Simulation summary

Crystal  Space group  Functional  Result
α-zinc orthovanadate  -  r2SCAN0, of the electrons alone, at long wavelengths  birefringence δ 0.019; optical refractive index 1.999
(10-10)-oriented TlAs surface  P63mc  DFT-r2SCAN  work function φ 4.82 eV